First-principles data

* TiIrCoAl (space group F-43m), on the lattice of HfIrCoAl: DFT (LDA) (remark: doubtful: the smearing may have much effect on the result) largest local spin magnetic moment μ_spin 0.766 μB
* Mn₂BiS (space group C2/m, monoclinic): DFT (LDA) total magnetic moment per atom 2.09 μB/atom
* LuRuIn5 (space group P4/mmm): DFT-r2SCAN volume per atom 22.4 A^3/atom
* stannite Cu2ZnSiS4 (space group I-42m): DFT-r2SCAN harmonic average of the effective mass of holes over crystal directions 0.605 m₀